When AgSbSSe in R3m, rhombohedral (using the AgAuSSe cell parameters) is calculated with DFT (PBEsol), the mean density of states in a window of roughly ±0.2 eV centred on E<sub>F</sub> is 0.448 states/eV per atom and the Fermi velocity averaged over the Fermi surface is 3.780 10⁵ m/s.
When Ca2In2O5 in Ima2 is calculated with optB88-vdW, the electron effective mass is 0.34 m0.
We ran PET-OMAD-S (machine-learned potential) on PbSn<sub>4</sub>S<sub>5</sub> in I4/mmm, tetragonal and found that its lowest zone-centre optic mode frequency (negative when imaginary) is 12.24 cm⁻¹.
When Mg2AuSn in F-43m is calculated with DFT (PBEsol), the mean density of states in a window of roughly ±0.2 eV centred on E<sub>F</sub> is 0.493 states/eV per atom and the Fermi velocity averaged over the Fermi surface is 9.577 10⁵ m/s.